Relaxed structures from a DFT study of these cases:
- the reaction Zr(tfac)* + Htfac(g) → Zr(tfac)2* + H* (on O) (tfac = trifluoroacetylacetonate) at a top Zr atom (originally bonded to 6 O) on bare monoclinic ZrO2(-111)
- a top Zr atom (originally bonded to 6 O) carrying 1 tfac (the surface has 1 H on its O atoms; tfac = trifluoroacetylacetonate) on bare monoclinic ZrO2(-111)
- a top Zr atom (originally bonded to 6 O) carrying 2 tfac (the surface has 2 H on its O atoms; tfac = trifluoroacetylacetonate) on bare monoclinic ZrO2(-111)

They can include metastable forms and reference structures, such as a clean host or a free molecule. Learned potentials proposed many of the starting structures, and made any amorphous part.

A slab (C10F6H10O76Zr36), relaxed in r2SCAN+rVV10 with the first 36 atoms held:
138
Lattice="11.9703 0 0 -4.9808 11.1149 0 0 0 27.5" pbc="T T F"
O 8.003 3.232 6
O 2.352 6.937 6
O -3.298 10.642 6
O 10.682 0.442 6.446
O 5.031 4.147 6.446
O -0.619 7.852 6.446
O 4.436 0.532 6.537
O -1.214 4.237 6.537
O 5.106 7.942 6.537
O 8.232 0.659 6.926
Zr 9.528 2.347 6.899
O 2.582 4.364 6.926
Zr 3.877 6.052 6.899
O -3.069 8.069 6.926
Zr -1.773 9.757 6.899
O 1.8 2.027 7.142
O 8.12 5.732 7.142
O 2.47 9.437 7.142
Zr 3.832 2.599 7.155
Zr -1.819 6.304 7.155
Zr 4.501 10.009 7.155
Zr 6.307 0.128 7.431
Zr 0.589 0.353 7.428
Zr 0.657 3.833 7.431
Zr 6.909 4.058 7.428
Zr 6.976 7.538 7.431
Zr 1.258 7.763 7.428
O 5.876 2.143 7.948
O 0.226 5.848 7.948
O 6.546 9.553 7.948
O -0.562 2.257 8.149
O 5.758 5.962 8.149
O 0.108 9.667 8.149
O 8.593 3.098 8.498
O 2.943 6.803 8.498
O -2.708 10.508 8.498
O 3.768 2.949 9.139
O -1.891 6.627 9.134
O 4.432 10.366 9.132
O 6.693 0.213 9.512
O 1.039 3.9 9.524
O 7.353 7.597 9.504
O 0.248 0.324 9.733
O 6.569 4.009 9.731
O 0.919 7.711 9.731
Zr 5.54 2.064 10.062
Zr -0.103 5.77 10.055
Zr 6.217 9.48 10.052
O 4.264 0.464 10.243
Zr -0.279 2.295 10.342
O -1.381 4.166 10.305
Zr 6.042 5.991 10.281
O 4.924 7.883 10.256
Zr 0.41 9.7 10.283
Zr 8.61 3.565 10.498
Zr 2.953 7.297 10.515
O -1.552 9.133 10.545
Zr -2.69 10.964 10.498
O 9.734 1.737 10.575
O 4.087 5.43 10.571
Zr -2.858 7.581 10.743
Zr 8.437 0.139 10.767
Zr 2.808 3.855 10.763
O 1.811 1.86 11.092
O 8.121 5.567 11.09
O 2.47 9.291 11.075
O -3.997 9.395 11.244
O 7.311 1.994 11.311
O 1.65 5.676 11.308
O 4.555 2.965 11.648
O -1.073 6.727 11.612
O 5.24 10.437 11.614
O 6.068 6.429 12.311
O 0.429 10.138 12.31
O -0.222 2.639 12.438
O 8.942 3.638 12.716
O 3.225 7.315 12.674
O -2.404 11.005 12.667
O -3.194 7.468 12.827
O 8.099 0.038 12.878
O 2.462 3.713 12.879
Zr 1.552 1.694 13.22
Zr 7.8 5.502 13.243
Zr 2.1 9.223 13.385
Zr 7.703 2.035 13.503
O 6.546 3.917 13.547
Zr 2.015 5.707 13.483
Zr 4.535 3.295 13.637
O 0.002 5.139 13.644
Zr -1.122 7.015 13.582
O 6.341 8.868 13.553
Zr -3.624 9.414 13.572
Zr 5.205 10.685 13.593
O 0.912 7.513 13.728
O 0.27 0.149 13.787
O 5.738 1.52 13.757
Zr 5.039 7.282 13.802
Zr -1.315 3.586 13.943
Zr -0.492 10.931 13.895
O 9.745 1.566 14.116
O 4.053 5.346 14.138
O -1.562 9.024 14.184
O -2.39 5.526 14.317
O 3.301 1.696 14.361
O 3.984 9.13 14.355
O 1.053 10.096 14.812
O 6.726 6.477 14.887
O 0.625 2.739 14.998
H 7.241 7.221 15.285
O -3.898 8.847 15.542
O 7.736 2.524 15.605
O 1.835 5.297 15.637
H -3.063 8.764 16.012
F 5.107 3.557 16.128
O 10.234 3.647 16.081
C 0.859 2.507 16.248
H 0.77 0.375 16.282
H 11.236 1.195 16.628
C 7.43 3.236 16.594
C 1.954 4.695 16.721
C 0.343 1.231 16.814
C 9.609 4.33 16.94
H -1.031 5.98 16.96
C 5.979 3.049 17.069
C 1.545 3.404 17.069
F 5.682 1.76 17.203
C 8.247 4.129 17.262
F 3.703 6.149 17.38
C -1.583 5.372 17.68
C 2.582 5.571 17.825
H 0.541 1.138 17.88
H 1.727 3.095 18.087
H 7.82 4.714 18.062
F 5.69 3.675 18.207
F 1.722 6.548 18.164
H -0.835 4.879 18.307
H -2.209 6.007 18.303
F 2.885 4.893 18.942
